Within r2SCAN meta-GGA, an extra B atom in amorphous Ti35Al15N50 (in one cell, at the highest saddle of the easiest endless path, with nearby atoms N 1.36, Ti 2.14, Ti 2.21, Ti 2.40 Å away, without zero-point energy) (remark: not checked against measurements; the glass itself settled at a saddle, which makes this unsure; for H in metallic glasses such barriers are mostly above the measured ones; a learned potential made the glass) is found to have an activation energy of permeation (per atom, from α-rhombohedral B) of 2.31 eV.
Within RPBE on rescaled r2SCAN geometries, an extra F atom in amorphous Hf41Si11N48 (in one cell, at the highest saddle of the easiest endless path, with nearby atoms Hf 2.12, Hf 2.12, Hf 2.20, N 2.40 Å away, without zero-point energy) (remark: not checked against measurements; for H in metallic glasses such barriers are mostly above the measured ones; a learned potential made the glass) is found to have an activation energy of permeation (per atom, from F2 gas) of -2.24 eV.
an additional Ar atom in a-Ru$_{50}$Ta$_{50}$ (in one cell, at the highest saddle of the easiest endless path, with nearby atoms Ta 2.51, Ta 2.60, Ru 2.66, Ta 2.80, Ru 2.93, Ta 3.19 Å away, without zero-point energy) was studied in r2SCAN meta-GGA (remark: not checked against measurements; for H in metallic glasses such barriers are mostly above the measured ones; a learned potential made the glass), where its activation energy of permeation (per atom, from Ar gas) equals 9.23 eV.
Within RPBE on rescaled r2SCAN geometries, an extra N atom in amorphous W64B20N16 (in one cell, at the highest saddle of the easiest endless path, with nearby atoms B 1.41, W 2.02, W 2.06 Å away, without zero-point energy) (remark: not checked against measurements; exchange with the host's own atoms wasn't searched, and may be easier; for H in metallic glasses such barriers are mostly above the measured ones; a learned potential made the glass) is found to have an activation energy of permeation (per atom, from N2 gas) of 1.57 eV.
an additional B atom in a-TiN (mean over cells, without zero-point energy) was studied in RPBE on rescaled r2SCAN geometries (remark: not checked against measurements; an unconverged hop may be higher; for H in metallic glasses such barriers are mostly above the measured ones; a learned potential made the glass), where its activation energy of permeation (per atom, from α-rhombohedral B) equals 2.22 eV.
an extra C atom in amorphous Ta75Si25 (in one cell, at the highest saddle of the easiest endless path, with nearby atoms Si 2.02, Ta 2.05, Ta 2.06, Ta 2.13, Ta 2.45 Å away, without zero-point energy) was studied in RPBE on rescaled r2SCAN geometries (remark: not checked against measurements; for H in metallic glasses such barriers are mostly above the measured ones; a learned potential made the glass), where its activation energy of permeation (per atom, from diamond) equals 0.70 eV and its activation energy of diffusion equals 2.42 eV.
Within r2SCAN meta-GGA, an additional H atom in a-Ru$_{37}$Ta$_{37}$N$_{26}$ (in one cell, at the highest saddle of the easiest endless path, with nearby atoms Ru 1.67, Ta 1.78, Ta 1.81 Å away, without zero-point energy) (remark: not checked against measurements; for H in metallic glasses such barriers are mostly above the measured ones; a learned potential made the glass) is found to have an activation energy of permeation (per atom, from H2 gas) of 0.45 eV and an activation energy of diffusion of 0.64 eV.
an additional Ar atom in a-Ti$_{35}$Al$_{15}$N$_{50}$ (in one cell, at the highest saddle of the easiest endless path, with nearby atoms Ti 2.41, Ti 2.49, Ti 2.60, N 2.64, N 2.66, Ti 2.66, N 2.72, N 2.76, Ti 2.84 Å away, without zero-point energy) was studied in r2SCAN meta-GGA (remark: not checked against measurements; an unconverged hop may be higher; for H in metallic glasses such barriers are mostly above the measured ones; a learned potential made the glass), where its activation energy of permeation (per atom, from Ar gas) equals 7.24 eV.